Simulation summary

a single Pd adatom on Ta(100); r2SCAN+rVV10; distance to the nearest Ta atom (at the easiest hop's saddle) 2.53 Å; height above the clean surface's outermost atom (at the easiest hop's saddle) 2.05 Å; Bader charge (at the easiest hop's saddle) -0.79 e; magnitude of its Hirshfeld spin moment (at the easiest hop's saddle) 0.00 μB